DFT results

Within DD-r²SCAN, Si on C's site next to interstitial F in 4H-SiC (P63mc) (on the hexagonal site of C, net spin 1 μB at charge 0 and 0 μB at charge -1) (remark: one charge is never the lowest (negative U); such values missed their lab check) is found to have a PL band width W(0 K) for electron capture by the 0 state of 0.46 eV and an emission FWHM at 0 K for hole capture in charge state -1 of 0.38 eV.